| compound | case | functional | remark | result |
|---|---|---|---|---|
| near-interfacial V_O in model 2 of an amorphous SiO2/InGaZnO4 bilayer, both layers amorphous | 2.1 Å into the a-InGaZnO4 from interface 2 | HISS | one site in one model; one charge is only metastable; a lower structure may be missing; the same calculation in HSE06 missed its lab check | thermodynamic charge-state transition energy (+2/+1) measured from the valence band top of amorphous InGaZnO4 5.13 eV |
| interstitial O near the a-Al2O3/a-InGaZnO4 interface | 3.9 Å into the amorphous InGaZnO4 from interface 1, bonded to 1 Ga + 2 O at charge +2, bonded to 1 Ga + 2 In at charge -2 | HSE06 hybrid DFT | one site in one model; the glass itself may hold the carrier; its depth differs with its charge; this method missed its lab check | thermodynamic charge-state transition energy (+2/+1) measured from the valence band top of amorphous InGaZnO4 0.71 eV; EC − Et (+2/+1, a-InGaZnO4) 1.92 eV; thermodynamic charge-state transition energy (+2/+1) measured from the valence band top of amorphous Al2O3 0.28 eV; EC − Et (+2/+1, a-Al2O3) 5.16 eV |